At the LDA level, the (11-20) ZrMoN2 surface (space group P-6m2) (8.8 Å thick) (remark: doubtful: it includes the strain energy of another functional's geometry) shows a surface energy of 2.61 J/m2.
According to PBEsol, the (100) Ga2AlP2As surface (space group I-4m2) (5.9 Å thick) has a surface energy of 0.90 J/m2.
In the lab, Cu (Fm-3m) shows a mean surface energy of 1.78 J/m². According to EAM (force field), the (0001) hcp Cu surface (4.1 Å thick) has a surface energy of 1.22 J/m2.
At the r2SCAN level, the (11-20) C2Si surface (space group P3m1) (5.9 Å thick) shows a surface energy of 1.58 J/m2.
At the PBEsol level, the (11-20) Al2NP surface (space group R3m) (3.4 Å thick) (remark: doubtful: it includes the strain energy of another functional's geometry) shows a surface energy of 0.64 J/m2.
According to PBE, the (100) TiTaRu2 surface (space group Pmma) (6.7 Å thick) has a surface energy of 2.27 J/m2.
At the PBEsol level, the (010) surface of ZrTiSi2 (space group Pmc21) (5.1 Å film) shows a surface energy of 2.50 J/m2.
At the PBEsol level, the (11-20) TiCrCN surface (space group R3m) (7.4 Å thick) (remark: not the ground state) shows a surface energy of 2.72 J/m2.
At the PBEsol+D3 level, the (100) ordered CdS0.8Se0.2 surface (space group Imm2) (8.3 Å thick) (remark: doubtful: it includes the strain energy of another functional's geometry) shows a surface energy of 0.63 J/m2.
At the MACE-MPA-0 (machine-learned potential) level, the (010) surface of AlNbO4 (space group Pbcn) (11.3 Å film) shows a surface energy of 0.87 J/m2.
According to PET-OMat-S (machine-learned potential), the (11-20) surface of gamma-MoC (space group P-6m2) (5.8 Å film) has a surface energy of 3.39 J/m2.
According to PBE+D3(BJ), the (100) ordered Ge0.5Si0.5O2 surface (space group P2_1) (4.4 Å thick) (remark: doubtful: it includes the strain energy of another functional's geometry) has a surface energy of 0.55 J/m2.